{"compound": "Hf2V2N3", "space_group": "I4/mmm", "method": "optB86b-vdW", "remark": "doubtful: it includes the strain energy of another functional's geometry", "enthalpy of formation [eV atom⁻¹]": -1.45}
{"compound": "W2SnS3Se3", "space_group": "Cm", "method": "PET-OMAD-S+D3(BJ) (machine-learned potential)", "enthalpy of formation [eV atom⁻¹]": -0.47}
{"compound": "ordered ZnSe0.5Te0.5", "space_group": "P3m1", "method": "PET-MAD-S 1.6 (machine-learned potential)", "enthalpy of formation [eV atom⁻¹]": -0.70}
{"compound": "Mg2BeZnSe4", "space_group": "I-42m", "method": "HSE06", "enthalpy of formation [eV atom⁻¹]": -1.12}
{"compound": "ordered Sc0.8In0.2N", "space_group": "Immm", "method": "HSE06", "enthalpy of formation [eV atom⁻¹]": -1.60}
{"compound": "CsLi2CeCl6", "space_group": "R-3", "method": "PBEsol", "enthalpy of formation [eV atom⁻¹]": -2.06}
{"compound": "CdCo2P2", "space_group": "I4/mmm", "method": "r2SCAN", "enthalpy of formation [eV atom⁻¹]": -0.26}
{"compound": "AgIn3As2S2", "space_group": "P-4m2", "method": "r2SCAN", "enthalpy of formation [eV atom⁻¹]": -0.47}